Computed values

At the r²SCAN+rVV10 level, Fr2K5O2Br3 in I4/mmm shows a K 3p orbital occupancy per atom of 6.0, a barycentre of the filled part of the K 3p band referenced to the valence band edge Ev of -13.85 eV, an O 2p orbital occupancy per atom of 5.4, a barycentre of the filled part of the O 2p band referenced to the valence band edge Ev of -0.40 eV, a Br 4p orbital occupancy per atom of 5.7 and a barycentre of the filled part of the Br 4p band referenced to the valence band edge Ev of -3.79 eV.

According to r2SCAN, Sr3Cu2O4F2 in I4/mmm has a magnetic moment of 0.00 μB/atom.

According to HSE06, C8H10Cd2N4O10S in P-1 has a calculated energy gap of 5.19 eV.

At the r2SCAN level, CeFe2Si2 (cerium iron silicide) in I4/mmm shows an orbital-resolved DOS at EF for Ce 5d (eV⁻¹ per Ce atom) of 0.26, an orbital-resolved DOS at EF for Ce 4f (eV⁻¹ per Ce atom) of 1.58, an orbital-resolved DOS at EF for Fe 3d (eV⁻¹ per Fe atom) of 0.25 and an orbital-resolved DOS at EF for Si 3p (eV⁻¹ per Si atom) of 0.10.